Computed values

Q: What does DFT-HSE06 give for CuPt-type In0.5Al0.5P (+2% uniaxial strain along [0001], other dimensions held)?
A: The calculated energy gap is 1.99 eV.
When In0.5Al0.5P (alloy, F-43m) is measured, the smallest direct gap is 2.61 eV (film, 6e+17 carriers per cm³, p-type cladding layer in laser structure, photoreflectance).

Task: estimate the HISS+SOC result for Sr2LaYAg2Se6 in Cm, No. 8.
Answer: calculated energy gap 1.78 eV